Compound & Method & Remark & Density [g/cm³] & Young's modulus (Y) [GPa] & Average cation CN & Average bond length [angstrom] & Energy of formation from the elements [eV per atom] \\
\hline
a-IGTO (In:Sn:Ga = 41:40:19) & r2SCAN+rVV10 & a learned potential made the glass & 6.490 & 116 & 5.57 & 2.079 & -1.81 \\
a-Hf27.2Zr6Si2.1O53.1N11.7 & r2SCAN+rVV10 & a learned potential made the glass & 8.651 & 155 & 6.12 & 2.102 & -3.28 \\